Computed values

1. ScSb₃Te₆ (R3̄m): HSE06 + SOC Seebeck coefficient S (undoped, DOS scattering, 600 K) -236 μV/K, Seebeck coefficient S (undoped, DOS scattering, 900 K) -216 μV/K
2. SnBe₂GeAs₄ (I4̄): HSE06 + SOC Seebeck coefficient S (undoped, DOS scattering, 600 K) 417 μV/K, Seebeck coefficient S (undoped, DOS scattering, 900 K) 263 μV/K